Calculated properties

When trigonal NiCu$_{2}$ [P-3m1, No. 164] is calculated with optB88-vdW, the ab-plane ρ × λ is 6.583 10⁻¹⁶ Ω m² and the ρλ along the c-axis is 10.12 10⁻¹⁶ Ω m².
When Y2ScZn3 [P4/mmm] is calculated with DFT (PBEsol), the average volume per atom is 20.5 Å^3/atom.
When monoclinic Ti$_{2}$HgCl$_{4}$ [C2/m, No. 12] is calculated with PET-OMAD-S+D3(BJ) (machine-learned potential), the bulk modulus K is 22 GPa.
We ran DFT (PBEsol) on monoclinic NaAlSeS [C2, No. 5] and found that its average volume per atom is 22.8 Å^3/atom.
We ran GFN1-xTB (tight binding) on monoclinic AgBrCl [P2$_{1}$/m, No. 11] (uniaxial strain ε = +2% along [010]) (remark: doubtful: it relaxed to a cell whose proportions differ from the given one's by over 8%) and found that its softest optical mode frequency at q = 0 (negative if unstable) is 26.39 cm-1.
We ran DFT-LDA on orthorhombic Ge$_{6}$SSe$_{3}$Te$_{2}$ [Pmm2, No. 25] and found that its average volume per atom is 22.6 Å^3/atom.
When monoclinic CaYPt$_{2}$Cd [C2, No. 5] is calculated with r2SCAN+SOC, the computed energy band gap is 0.00 eV.
We ran r2SCAN+rVV10 on monoclinic Sn$_{3}$O$_{4}$ [P2$_{1}$/c, No. 14] and found that its a-axis length is 8.144 Å, its lattice parameter b is 4.844 Å, its c-axis length is 5.751 Å, its crystal density is 6.173 g/cm3, its average nearest-neighbor distance ⟨d$_{NN}$⟩ is 2.066 Å and its β (conventional cell) is 94.86 deg.